With r²SCAN, we obtain for a (311)-oriented cubic PtCuBe4 surface in F-43m, no. 216 a surface energy σ of 2.29 J/m^2.
Calculations on a (21-31)-oriented hexagonal molybdenum monoarsenide surface in P-6m2, no. 187 with r²SCAN yield a surface energy σ of 1.73 J/m^2.